DFT-r2SCAN predicts that LaBN2 in Cmc21 has a high-frequency dielectric constant of 6.20, a wavenumber of the lowest optical phonon at the Γ point of 41 cm-1 and a highest zone-centre phonon wavenumber with the longitudinal-optical (LO) correction of 1318 cm-1.

DFT-r2SCAN gives Nb4CoBe in C2 a magnetic moment per atom of 0.00 μ_B/atom.

r²SCAN+rVV10 predicts that Li3NbO4 in Pmn21 has a formation energy per atom of -2.62 eV/atom.

HSE06+D3 predicts that C3N3Cl3 in C2/c has a calculated bandgap energy of 5.29 eV.

DFT (LDA) gives NaVWO6 in P1 a magnetic moment per atom of 0.00 μ_B/atom.

DFT-r2SCAN gives K2CaSiO4 in I-4 a magnetic moment per atom of 0.00 μ_B/atom.

PBEsol, from the optical spectrum gives Li9Hg in R-3m (wavelength: 555, thickness: 10) a plasma frequency of the Drude term of 5.43 eV.

DFT-HSE06 gives KMnAs in P4/nmm a calculated bandgap energy of 1.87 eV.

rev-vdW-DF2 predicts that BiMgI2 in R-3m (non-spin-polarized) has an average volume per atom of 36.1 Å³/atom.

phonons alone in PBEsol, at 300 K predicts that L12 NbZn3 has an electron λ_mfp(300 K) of 14.4 nm.

r²SCAN+rVV10 gives BeThN2 in I-42d a conduction-band density of states effective mass of 2.78 mₑ, a m*_e along the lightest axis of 0.83 mₑ, an electron effective mass in the heaviest direction of 0.86 mₑ, a CB to CB+1 separation ΔE at the CBM k-point of 1.12 eV, a hole DOS mass of 1.63 mₑ and a smallest principal effective mass of holes of 0.50 mₑ.

DFT-r2SCAN gives CaBiH in P4/nmm a calculated density of 6.17 g/cm³, an energy above the lowest-energy combination of other phases of 98 meV per atom, a cohesive energy of 2.82 eV/atom and a density of states at the Fermi level of 0.17 per eV per atom.

DFT-HSE06 predicts that CsMg2InF6 in Fm-3m has a calculated lowest direct bandgap of 5.32 eV.

r²SCAN+rVV10 predicts that ThHO in F-43m has a formation energy per atom of -2.25 eV/atom.

DFT-r2SCAN gives Ti6AlC2H in R3m a calculated bandgap energy of 0.00 eV.

DFT-r2SCAN gives SrCuPF in P4/nmm an average volume per atom of 17.1 Å³/atom.